{"formula": "neutral Ne atom interacting with a neutral Se atom in vacuum", "case": "lowest state found, referenced to the free atoms", "xc": "scalar-relativistic Hartree-Fock", "remark": "not checked against measurements", "potential energy of interaction with the atoms 1 Å apart [eV]": 52.75, "potential energy of interaction with the atoms 1.1 Å apart [eV]": 32.98, "potential energy of interaction with the atoms 1.2 Å apart [eV]": 21.27, "potential energy of interaction with the atoms 1.3 Å apart [eV]": 14.19, "potential energy of interaction with the atoms 1.4 Å apart [eV]": 9.832, "potential energy of interaction with the atoms 1.5 Å apart [eV]": 7.100}
{"formula": "the gas-phase dissociative ionization e⁻ + MnO(OH)2 → Mn(OH)2 + O⁺ + 2 e⁻", "xc": "B2GP-PLYP-D3(BJ)//ωB97X-D3(BJ)", "remark": "not checked against measurements; the double hybrid and the other functionals disagree; spin-contaminated", "thermochemical threshold at 0 K [eV]": 15.83}
{"formula": "InGaZnO4", "sg": "P2/m", "case": "F on O's site next to interstitial F, Ga and Zn ordered in rows, charge 0, on the O site with 2 Ga at 1.89 to 1.90 Å and 2 Zn at 1.99 to 2.34 Å, atom: F with 2 Ga at 1.83 to 1.98 Å and 1 F at 2.24 Å, part of the defect", "xc": "HSE06 ΔSCF on r2SCAN geometries", "remark": "such values missed their lab check, which had only other elements", "ΔEB(F 1s) relative to F_O (q = +1) [eV]": -0.65}
{"formula": "amorphous oxide with a metal composition of In:Ga:Zn = 5:1:6", "case": "In atom (bonded to 5 O; 2.74 Å from the defect) at an O vacancy holding one H (charge +1; as H on metal; the missing O was bonded to 1 In, 1 Ga and 1 Zn; nearest metals Zn at 1.8 Å, Ga at 2.0 Å, In at 2.7 Å, Zn at 3.3 Å and Zn at 3.4 Å)", "xc": "DFT-r2SCAN", "remark": "such values missed their lab check, which had only other elements; a learned potential made the glass", "¹¹⁵In C_Q [MHz]": 244, "electric field gradient asymmetry parameter": 0.56}
{"formula": "reaction Rh(MeCp)(chd)* → Rh(cyclo[CH2CHCHCHCHCH])(MeCp)* + H* on Rh(211)", "case": "chd: 1,3-cyclohexadiene", "xc": "harmonic transition-state theory on RPBE//rev-vdW-DF2", "remark": "a bond is so stretched that an adsorbate may be little more than its pieces; DFT didn't follow the whole path", "log10 of the reverse reaction rate per site in s⁻¹ at unit coverages and 300 °C": -6.1}
{"formula": "the gas-phase dissociation SiH2(NSi2H6) → SiH(NSi2H6) + H", "xc": "ωB97M-V//ωB97X-D3(BJ)", "remark": "not checked against measurements", "energy required to break the bond at T = 0 K [eV]": 2.19}
{"formula": "ZnO(10-10) (wurtzite, P6_3mc, bare surface)", "case": "reaction Zn* + TaF5(g) → [1 Ta in Zn's place, with 3 F adsorbed]* + ZnF2(g) at a top Zn atom (originally bonded to 3 O), A = 1.34 nm² per surface cell", "xc": "ωB97M-V//r2SCAN+rVV10", "remark": "not checked against measurements", "energy of reaction for the conversion [eV]": -0.69}
{"formula": "GeSi3", "sg": "P-4m2, tetragonal", "case": "Cr_{Ge}, chemically ordered alloy", "xc": "DFT-HSE06", "remark": "this method missed its lab check on levels", "0–0 transition energy for hole capture starting from charge state -1 [eV]": 0.69, "dFC (hole capture, initial charge state -1) [eV]": 0.14, "average phonon energy ⟨ħω⟩ for hole trapping at a defect of charge -1 [meV]": 28, "HR factor S, lower limit (h⁺ capture, charge state -1)": 5.1, "classical barrier for nonradiative hole capture in charge state -1 [eV]": 0.52, "vertical emission energy for radiative hole capture by the -1 state [eV]": 0.55}
{"formula": "gas-phase dissociative electron attachment e⁻ + RhCp(CO)(PF3) → Rh(CO)(PF3) + Cp⁻", "xc": "PBE0-D3(BJ)//ωB97X-D3(BJ)", "remark": "not checked against measurements", "thermochemical threshold at 0 K [eV]": 2.01}
{"formula": "the gas-phase reaction In(NCO)3 → In(NCO)2 + NCO", "xc": "r2SCAN-D4//PBE0-D3(BJ)", "remark": "not checked against measurements", "BDE at 298 K [kJ mol⁻¹]": 320.7}
{"formula": "bare Cu(111) surface", "case": "intact adsorbed SbMe3, surface coverage 1.14 nm⁻²", "xc": "r2SCAN on r2SCAN+rVV10 geometries", "surface work function in the presence of the adsorbate [eV]": 3.67}
{"formula": "ruthenium aluminide (RuAl)", "sg": "Pm-3m, cubic", "case": "Ru_{Al}", "xc": "RPBE", "local magnetic moment of the Ru defect atom, positive when parallel to the cell's total moment [Bohr magnetons]": 1.27}
{"formula": "N_O+H near the a-SiO2/a-InGaZnO4 interface (model 2)", "case": "1.5 Å into the a-InGaZnO4 from interface 1", "xc": "DFT-r2SCAN", "remark": "one site in one model; the glass itself may hold the carrier; the passivant doesn't stay bonded at the defect; a nearby site is lower; a lower state of another sort isn't counted; includes a wider rearrangement of the stack; an unsure charge correction; its depth differs with its charge; the same calculation in HSE06 missed its lab check", "+4/0 CTL referenced to the VBM of amorphous InGaZnO4 [eV]": 0.53}
{"formula": "low quartz (silica)", "case": "Ga_{Si}-C_{O}, charge 0, spin 1/2, about C1 symmetry, nucleus: O with 1 Si at 1.60 Å and 1 Ga at 1.77 Å, 3.08 Å from the atom with the most spin", "xc": "r2SCAN on HSE06 geometries", "remark": "in a test radical the isotropic part was over 25% off the all-electron value", "¹⁷O isotropic hyperfine coupling constant [MHz]": -3.77, "b(¹⁷O) in A∥ = a + 2b [MHz]": -1.87}
{"formula": "A15 Zr3Au", "case": "structure optimized with r2SCAN", "xc": "HSE06 + Boltzmann transport with a constant mean free path", "remark": "the same calculation in r2SCAN missed its lab check; the mean Hall coefficient's sign depends on the scattering that is assumed", "ordinary RH at 295 K (low-field limit, negative if electron-like) [×10⁻¹⁰ m³/C]": 0.887}
{"formula": "CF2 on O-precovered W(110) (half monolayer, threefold hollows, 2×1 periodicity)", "case": "non-dissociative adsorption, θ = 0.88 nm⁻²", "xc": "r2SCAN+rVV10", "remark": "at best metastable, as a reacted form is lower in r2SCAN+rVV10", "net Bader charge of the adsorbate [e]": -0.82, "change in surface work function due to the adsorbate [eV]": 0.31}
{"formula": "amorphous HfO2 with 6.7 OH per nm²", "case": "reaction O-H* + Hf(NMe2)4 → O-Hf(NMe2)3* + HNMe2 (Hf(NMe2)4 = tetrakis(dimethylamido)hafnium) at a full inhibitor layer of benzenethiol (bound by PhSH + OH* → C6H5S* + H2O; 4.2 per nm²), less one molecule per cell,, 1.19 nm² cell", "xc": "ωB97M-V//r2SCAN+rVV10", "remark": "not checked against measurements; a surface atom is drawn up, over an unknown barrier; from a constrained structure, not a true saddle; one patch of a glass that a learned potential made", "ETS − E(separated reactants) [eV]": 0.57, "reaction barrier from the adsorbed state [eV]": 1.64, "inhibitor-induced shift in transition-state energy (inhibited minus uninhibited surface, each at its best site) [eV]": 2.70}
{"formula": "pristine Mo(110)", "case": "tris(dimethylamino)(methyl)silane adsorbed, 1.12 nm² supercell, gas pressure 10 Pa", "xc": "transition-state theory on optB88-vdW//r2SCAN+rVV10", "remark": "not checked against measurements", "log10 θ_mol,eq (fractional, non-reactive) at 250 °C": -4.0}
{"formula": "amorphous TiO2 with 4.1×10¹⁴ OH/cm²", "case": "reaction Mo(MeCp)(CO)2(NO) → Mo(CO)2(NO)* + MeCp* (Mo(MeCp)(CO)2(NO) = dicarbonyl(methylcyclopentadienyl)(nitrosyl)molybdenum), slab cell with a surface area of 1.46 nm²", "xc": "rev-vdW-DF2//r2SCAN+rVV10", "remark": "not checked against measurements; one patch of a glass that a learned potential made", "reaction energy to the adsorbed products relative to the separated reactants (annealed surface) [eV]": -0.04}
{"formula": "beta-Ga2O3", "sg": "C2/m", "case": "interstitial Fe, charge +1, 3 unpaired electrons, no free-carrier scattering, 1e20 defects/cm³", "xc": "r2SCAN + T-matrix and Boltzmann transport", "remark": "this method missed its lab check on dopants that give free carriers; the defect's scattering is probably a little low; leaves out scattering by the defect's spin or reorientation; the longest shear waves are probably too slow; rough, as an atom is too loosely held to be harmonic", "mean phonon relaxation rate due to defect scattering at 1 THz [ns⁻¹]": 2.8}
{"formula": "PbTiO3 perovskite", "case": "(001) layer biaxially strained by -3%, P4mm space group, pseudocubic a axis no longer than b", "xc": "DFT-PBEsol", "remark": "the same calculation in PBEsol on the r2SCAN+rVV10 structure missed its lab check; functionals give different forms of the perovskite cell", "ion-clamped dielectric constant in the a direction": 7.24, "b-axis optical permittivity": 7.24, "high-frequency dielectric constant along c": 6.68}
{"formula": "Sr-substituted polar orthorhombic HfO2 with Sr on 3.12% of cation sites and 1.56% of the O sites vacant to compensate it", "case": "(111) film biaxially strained by +3%, one Hf31SrO63 SQS, P reversal in 32 f.u., lowest path found, path unconstrained", "xc": "HSE06 on r2SCAN+rVV10 geometries", "computed bandgap (at the transition state) [eV]": 5.64}
{"formula": "amorphous In-Ga-Zn oxide (In:Ga:Zn = 2:1:1)", "case": "O atom (bonded to 3 In and 1 Zn; 3.12 Å from the defect) at an O vacancy holding one H (charge +1; as H on metal; the missing O was bonded to 3 In and 1 Zn; nearest metals Zn at 1.9 Å, In at 2.1 Å, In at 2.5 Å, In at 2.6 Å and Zn at 3.5 Å)", "xc": "DFT-r2SCAN", "remark": "not checked against measurements; a learned potential made the glass; without the cell's charged background, about 0.2 eV higher per unit of positive charge; with the core hole its sign may differ", "initial-state oxygen 1s core-electron binding energy minus its mean value in the film without defects [eV]": 0.05, "initial-state ΔBE(O 1s) vs. the same atom without the defect [eV]": 0.11}
{"formula": "monoclinic zirconia", "sg": "P21/c, monoclinic", "case": "Si_{Zr}, μ_tot(q = -1) = 1 μB, μ_tot(q = -2) = 0 μB", "xc": "DFT-r2SCAN", "remark": "one charge would lose its carrier to a band", "total mass-weighted distortion ΔQ (-1/-2) [amu^½ Å]": 1.57, "largest shift in atomic position between the relaxed -1 and -2 charge states [angstrom]": 0.12}